Relaxed structures from a DFT study of these cases:
- a 2-atom Ti cluster on bare NiAl(110)
- a single Ti adatom on bare NiAl(110)
- a 3-atom Ti cluster on bare NiAl(110)
- a 4-atom Ti cluster on bare NiAl(110)

They can include metastable forms and reference structures, such as a clean host or a free molecule. Learned potentials proposed many of the starting structures, and made any amorphous part.

A slab (Al32Ni32Ti4, net moment 6.6 μB), relaxed in r2SCAN+rVV10 with the first 32 atoms held:
68
Lattice="11.4299 0 0 -5.7149 8.0822 0 0 0 24.6" pbc="T T F"
Al 1.429 0 2
Al 4.286 0 2
Al 7.144 0 2
Al 10.001 0 2
Ni 0 2.021 2
Ni 2.858 2.021 2
Ni 5.715 2.021 2
Ni 8.572 2.021 2
Al -1.429 4.041 2
Al 1.429 4.041 2
Al 4.286 4.041 2
Al 7.144 4.041 2
Ni -2.858 6.062 2
Ni 0 6.062 2
Ni 2.858 6.062 2
Ni 5.715 6.062 2
Ni 0 0 4.021
Ni 2.858 0 4.021
Ni 5.715 0 4.021
Ni 8.572 0 4.021
Al -1.429 2.021 4.021
Al 1.429 2.021 4.021
Al 4.286 2.021 4.021
Al 7.144 2.021 4.021
Ni -2.858 4.041 4.021
Ni 0 4.041 4.021
Ni 2.858 4.041 4.021
Ni 5.715 4.041 4.021
Al -4.286 6.062 4.021
Al -1.429 6.062 4.021
Al 1.429 6.062 4.021
Al 4.286 6.062 4.021
Al 1.396 0.001 6.01
Al 10.034 0 6.01
Ni 0 2.038 6.039
Ni 2.822 2.018 6.022
Ni 5.715 2.007 6.029
Ni 8.607 2.017 6.02
Ni 5.715 6.045 6.039
Ni -2.893 6.066 6.02
Ni 0 6.075 6.029
Ni 2.893 6.065 6.022
Al 4.277 0.001 6.057
Al 7.152 0 6.057
Al 4.292 4.029 6.056
Al 7.137 4.03 6.058
Al -1.422 4.053 6.058
Al 1.424 4.053 6.055
Ni 0 0 7.962
Ni 8.699 0.004 7.994
Al 4.198 2.019 8.044
Al 7.227 2.02 8.044
Ni -2.857 4.041 7.979
Ni 2.858 4.042 7.969
Al -1.512 6.063 8.044
Al 1.517 6.064 8.044
Ni -2.983 8.079 7.994
Ni 5.714 3.984 8.059
Ni 0.001 4.099 8.059
Ni 5.715 0.001 8.156
Al -1.395 2.046 8.173
Al 1.4 2.046 8.172
Al 4.315 6.037 8.172
Al 7.11 6.037 8.173
Ti 7.302 0.008 10.023
Ti -1.587 8.075 10.023
Ti 5.711 2.141 10.216
Ti 0.004 5.943 10.216

A slab (Al32Ni32Ti4, net moment 3.7 μB), relaxed in r2SCAN+rVV10 with the first 32 atoms held:
68
Lattice="11.4299 0 0 -5.7149 8.0822 0 0 0 24.6" pbc="T T F"
Al 1.429 0 2
Al 4.286 0 2
Al 7.144 0 2
Al 10.001 0 2
Ni 0 2.021 2
Ni 2.858 2.021 2
Ni 5.715 2.021 2
Ni 8.572 2.021 2
Al -1.429 4.041 2
Al 1.429 4.041 2
Al 4.286 4.041 2
Al 7.144 4.041 2
Ni -2.858 6.062 2
Ni 0 6.062 2
Ni 2.858 6.062 2
Ni 5.715 6.062 2
Ni 0 0 4.021
Ni 2.858 0 4.021
Ni 5.715 0 4.021
Ni 8.572 0 4.021
Al -1.429 2.021 4.021
Al 1.429 2.021 4.021
Al 4.286 2.021 4.021
Al 7.144 2.021 4.021
Ni -2.858 4.041 4.021
Ni 0 4.041 4.021
Ni 2.858 4.041 4.021
Ni 5.715 4.041 4.021
Al -4.286 6.062 4.021
Al -1.429 6.062 4.021
Al 1.429 6.062 4.021
Al 4.286 6.062 4.021
Ni 0.027 2.032 6.011
Ni 2.857 2.032 6.036
Ni 5.689 2.034 6.013
Ni 8.571 2.009 6.014
Al 1.443 4.051 6.03
Al 4.272 4.051 6.03
Ni -2.858 6.058 6.03
Ni 0.001 6.052 6.031
Ni 2.859 6.069 6.041
Ni 5.713 6.053 6.035
Al -4.281 8.078 6.037
Al -1.435 8.079 6.038
Al 1.417 8.076 6.039
Al 4.298 8.076 6.037
Al -1.437 4.046 6.065
Al 7.152 4.047 6.066
Ni 2.859 0.028 7.957
Al -1.355 1.991 8.013
Al 7.072 1.989 8.017
Ni 0.051 4.08 8.008
Ni 2.855 4.059 7.965
Ni 5.661 4.076 8.008
Ni -5.68 8.072 7.959
Ni -0.037 8.069 7.965
Ni 2.857 8.08 7.993
Al -4.276 6.089 8.148
Al -1.446 6.087 8.145
Al 1.43 2.035 8.166
Al 4.281 2.037 8.165
Ni 8.572 4.039 8.176
Al 1.431 6.086 8.174
Al 4.29 6.086 8.177
Ti 8.581 1.453 10.14
Ti -1.341 3.741 10.076
Ti 7.051 3.744 10.075
Ti 8.551 3.126 12.132

A slab (Al32Ni32Ti4, net moment 1.3 μB), relaxed in r2SCAN+rVV10 with the first 32 atoms held:
68
Lattice="11.4299 0 0 -5.7149 8.0822 0 0 0 24.6" pbc="T T F"
Al 1.429 0 2
Al 4.286 0 2
Al 7.144 0 2
Al 10.001 0 2
Ni 0 2.021 2
Ni 2.858 2.021 2
Ni 5.715 2.021 2
Ni 8.572 2.021 2
Al -1.429 4.041 2
Al 1.429 4.041 2
Al 4.286 4.041 2
Al 7.144 4.041 2
Ni -2.858 6.062 2
Ni 0 6.062 2
Ni 2.858 6.062 2
Ni 5.715 6.062 2
Ni 0 0 4.021
Ni 2.858 0 4.021
Ni 5.715 0 4.021
Ni 8.572 0 4.021
Al -1.429 2.021 4.021
Al 1.429 2.021 4.021
Al 4.286 2.021 4.021
Al 7.144 2.021 4.021
Ni -2.858 4.041 4.021
Ni 0 4.041 4.021
Ni 2.858 4.041 4.021
Ni 5.715 4.041 4.021
Al -4.286 6.062 4.021
Al -1.429 6.062 4.021
Al 1.429 6.062 4.021
Al 4.286 6.062 4.021
Ni -0.021 2.033 6.004
Ni 2.837 1.998 5.957
Ni 5.747 2.002 5.995
Ni 8.566 2.023 6.045
Al -1.45 4.048 6.025
Al 7.145 4.037 6.029
Ni 0.011 6.045 6.04
Ni 5.712 6.048 6.029
Ni 2.871 6.052 6.033
Al -1.446 8.056 6.034
Al 1.47 8.069 5.993
Al 4.291 8.077 6.045
Al 1.452 4.042 6.101
Al 4.271 4.039 6.066
Ni -2.866 6.066 6.061
Al -4.287 8.067 6.061
Al 4.28 1.991 7.898
Ni 0.082 8.031 7.891
Ni 8.566 0.01 7.955
Al 1.359 1.995 7.981
Ni -0.107 4.039 8.021
Ni 8.545 4.038 7.96
Ni 5.754 4.071 8.01
Ni 5.685 8.064 7.973
Al 1.454 6.056 8.129
Ni -2.846 8.056 8.116
Al 7.104 2.025 8.212
Al 9.981 2.01 8.157
Al -4.294 6.074 8.171
Al -1.424 6.059 8.187
Al 4.288 6.085 8.168
Ni 2.987 4.021 8.333
Ti 5.003 0.566 10.003
Ti 1.305 3.878 9.967
Ti 4.664 3.425 10.094
Ti 2.789 1.593 10.179

A slab (Al32Ni32Ti4, net moment 3.5 μB), relaxed in r2SCAN+rVV10 with the first 32 atoms held:
68
Lattice="11.4299 0 0 -5.7149 8.0822 0 0 0 24.6" pbc="T T F"
Al 1.429 0 2
Al 4.286 0 2
Al 7.144 0 2
Al 10.001 0 2
Ni 0 2.021 2
Ni 2.858 2.021 2
Ni 5.715 2.021 2
Ni 8.572 2.021 2
Al -1.429 4.041 2
Al 1.429 4.041 2
Al 4.286 4.041 2
Al 7.144 4.041 2
Ni -2.858 6.062 2
Ni 0 6.062 2
Ni 2.858 6.062 2
Ni 5.715 6.062 2
Ni 0 0 4.021
Ni 2.858 0 4.021
Ni 5.715 0 4.021
Ni 8.572 0 4.021
Al -1.429 2.021 4.021
Al 1.429 2.021 4.021
Al 4.286 2.021 4.021
Al 7.144 2.021 4.021
Ni -2.858 4.041 4.021
Ni 0 4.041 4.021
Ni 2.858 4.041 4.021
Ni 5.715 4.041 4.021
Al -4.286 6.062 4.021
Al -1.429 6.062 4.021
Al 1.429 6.062 4.021
Al 4.286 6.062 4.021
Ni 0.03 2.035 6.001
Ni 2.858 2.031 6.025
Ni 5.686 2.035 6.001
Ni 8.573 2.009 6.007
Al 4.27 4.05 6.024
Al 1.445 4.05 6.024
Ni -2.857 6.057 6.02
Ni 0.003 6.051 6.024
Ni 2.857 6.071 6.035
Ni 5.712 6.05 6.024
Al -4.281 8.077 6.032
Al -1.434 8.077 6.032
Al 1.417 8.078 6.037
Al 4.298 8.078 6.037
Al -1.439 4.044 6.064
Al 7.154 4.044 6.065
Ni 2.857 0.023 7.945
Ni 8.572 0.001 7.988
Al -1.349 1.986 7.999
Al 7.064 1.986 8
Ni 0.06 4.078 7.998
Ni 2.857 4.062 7.955
Ni 5.654 4.078 7.998
Ni -5.672 8.067 7.952
Ni -0.043 8.068 7.952
Al 1.436 2.034 8.149
Al 4.279 2.034 8.149
Al -4.27 6.084 8.133
Al -1.444 6.085 8.134
Ni 8.574 4.027 8.18
Al 1.428 6.088 8.164
Al 4.286 6.088 8.164
Ti 8.573 1.494 10.126
Ti -1.328 3.747 10.055
Ti 7.044 3.747 10.055
Ti 8.566 3.146 12.121

A slab (Al32Ni32Ti4, net moment 3.8 μB), relaxed in r2SCAN+rVV10 with the first 32 atoms held:
68
Lattice="11.4299 0 0 -5.7149 8.0822 0 0 0 24.6" pbc="T T F"
Al 1.429 0 2
Al 4.286 0 2
Al 7.144 0 2
Al 10.001 0 2
Ni 0 2.021 2
Ni 2.858 2.021 2
Ni 5.715 2.021 2
Ni 8.572 2.021 2
Al -1.429 4.041 2
Al 1.429 4.041 2
Al 4.286 4.041 2
Al 7.144 4.041 2
Ni -2.858 6.062 2
Ni 0 6.062 2
Ni 2.858 6.062 2
Ni 5.715 6.062 2
Ni 0 0 4.021
Ni 2.858 0 4.021
Ni 5.715 0 4.021
Ni 8.572 0 4.021
Al -1.429 2.021 4.021
Al 1.429 2.021 4.021
Al 4.286 2.021 4.021
Al 7.144 2.021 4.021
Ni -2.858 4.041 4.021
Ni 0 4.041 4.021
Ni 2.858 4.041 4.021
Ni 5.715 4.041 4.021
Al -4.286 6.062 4.021
Al -1.429 6.062 4.021
Al 1.429 6.062 4.021
Al 4.286 6.062 4.021
Ni -0.001 2.032 6.007
Ni 2.89 2.007 5.998
Ni 5.715 2.011 6.024
Ni 8.54 2.007 5.999
Al -1.44 4.046 6.039
Al 1.44 4.046 6.039
Al 4.292 4.048 6.032
Al 7.138 4.048 6.032
Ni -2.855 6.074 6.028
Ni 0 6.052 6.037
Ni 2.855 6.074 6.028
Ni 5.715 6.069 6.021
Al -1.412 8.074 6.025
Al 1.413 8.074 6.025
Al -4.296 8.08 6.065
Al 4.296 8.08 6.066
Ni 5.715 4.022 7.946
Al 1.515 2.058 7.993
Al 9.914 2.059 7.996
Ni 0 4.032 7.995
Ni 2.902 4.06 7.953
Ni 8.527 4.06 7.953
Ni -2.795 8.05 8.001
Ni 0 8.063 7.956
Ni 2.795 8.05 8.002
Al 4.303 6.045 8.134
Al 7.126 6.045 8.134
Ni 0.001 0.03 8.192
Al 4.296 2.01 8.15
Al 7.134 2.01 8.151
Al -1.427 6.036 8.164
Al 1.428 6.036 8.165
Ti 1.536 0.291 10.057
Ti 9.898 0.287 10.056
Ti 0.003 2.482 10.134
Ti 0.005 0.88 12.145

A slab (Al32Ni32Ti4, net moment 1 μB), relaxed in RPBE with the first 32 atoms held:
68
Lattice="11.4299 0 0 -5.7149 8.0822 0 0 0 24.6" pbc="T T F"
Al 1.429 0 2
Al 4.286 0 2
Al 7.144 0 2
Al 10.001 0 2
Ni 0 2.021 2
Ni 2.858 2.021 2
Ni 5.715 2.021 2
Ni 8.572 2.021 2
Al -1.429 4.041 2
Al 1.429 4.041 2
Al 4.286 4.041 2
Al 7.144 4.041 2
Ni -2.858 6.062 2
Ni 0 6.062 2
Ni 2.858 6.062 2
Ni 5.715 6.062 2
Ni 0 0 4.021
Ni 2.858 0 4.021
Ni 5.715 0 4.021
Ni 8.572 0 4.021
Al -1.429 2.021 4.021
Al 1.429 2.021 4.021
Al 4.286 2.021 4.021
Al 7.144 2.021 4.021
Ni -2.858 4.041 4.021
Ni 0 4.041 4.021
Ni 2.858 4.041 4.021
Ni 5.715 4.041 4.021
Al -4.286 6.062 4.021
Al -1.429 6.062 4.021
Al 1.429 6.062 4.021
Al 4.286 6.062 4.021
Ni 2.844 2 6.012
Ni -0.015 2.029 6.075
Ni 5.743 2.001 6.075
Ni 8.562 2.022 6.118
Al -1.448 4.045 6.108
Al 4.271 4.038 6.147
Al 7.143 4.036 6.104
Ni 0.013 6.041 6.116
Ni -2.866 6.063 6.131
Ni 2.868 6.054 6.094
Ni 5.713 6.052 6.087
Al -4.286 8.069 6.146
Al -1.445 8.054 6.111
Al 1.463 8.069 6.068
Al 4.291 8.08 6.129
Al 1.449 4.04 6.178
Al 4.275 1.989 8.037
Ni 0.079 8.011 8.032
Ni 8.554 0.013 8.105
Al 1.374 2.008 8.114
Ni 8.531 4.032 8.112
Ni 5.76 4.084 8.15
Ni 5.69 8.071 8.132
Ni -0.109 4.038 8.187
Al 9.972 2.01 8.314
Al 1.462 6.028 8.29
Al -4.291 6.08 8.33
Al 4.29 6.094 8.31
Ni -2.852 8.057 8.294
Al 7.083 2.023 8.449
Al -1.432 6.057 8.352
Ni 3.013 4.027 8.536
Ti 5.052 0.622 10.185
Ti 1.333 3.811 10.162
Ti 4.706 3.414 10.287
Ti 2.748 1.583 10.38

A slab (Al32Ni32Ti4, net moment 2.3 μB), relaxed in RPBE with the first 32 atoms held:
68
Lattice="11.4299 0 0 -5.7149 8.0822 0 0 0 24.6" pbc="T T F"
Al 1.429 0 2
Al 4.286 0 2
Al 7.144 0 2
Al 10.001 0 2
Ni 0 2.021 2
Ni 2.858 2.021 2
Ni 5.715 2.021 2
Ni 8.572 2.021 2
Al -1.429 4.041 2
Al 1.429 4.041 2
Al 4.286 4.041 2
Al 7.144 4.041 2
Ni -2.858 6.062 2
Ni 0 6.062 2
Ni 2.858 6.062 2
Ni 5.715 6.062 2
Ni 0 0 4.021
Ni 2.858 0 4.021
Ni 5.715 0 4.021
Ni 8.572 0 4.021
Al -1.429 2.021 4.021
Al 1.429 2.021 4.021
Al 4.286 2.021 4.021
Al 7.144 2.021 4.021
Ni -2.858 4.041 4.021
Ni 0 4.041 4.021
Ni 2.858 4.041 4.021
Ni 5.715 4.041 4.021
Al -4.286 6.062 4.021
Al -1.429 6.062 4.021
Al 1.429 6.062 4.021
Al 4.286 6.062 4.021
Ni 0.017 2.027 6.078
Ni 2.858 2.023 6.087
Ni 5.698 2.027 6.078
Ni 8.572 2.011 6.094
Al -1.434 4.04 6.141
Al 1.441 4.045 6.107
Al 4.274 4.045 6.107
Al 7.149 4.04 6.141
Ni 0.001 6.048 6.087
Ni 5.714 6.048 6.086
Ni -2.857 6.054 6.085
Ni 2.857 6.066 6.094
Al -4.283 8.075 6.11
Al -1.432 8.075 6.11
Al 1.419 8.077 6.117
Al 4.296 8.077 6.117
Ni 2.858 0.013 8.093
Ni 2.857 4.053 8.109
Ni -5.675 8.063 8.105
Ni -0.04 8.062 8.105
Ni 2.857 8.077 8.133
Al -1.35 1.995 8.172
Al 7.065 1.995 8.172
Ni 0.063 4.07 8.152
Ni 5.652 4.07 8.152
Al 1.444 2.026 8.298
Al 4.271 2.026 8.298
Ni 8.572 4.031 8.317
Al -4.273 6.072 8.275
Al -1.442 6.072 8.275
Al 1.433 6.079 8.316
Al 4.282 6.079 8.316
Ti 8.573 1.448 10.338
Ti -1.403 3.77 10.296
Ti 7.118 3.769 10.296
Ti 8.573 3.06 12.344
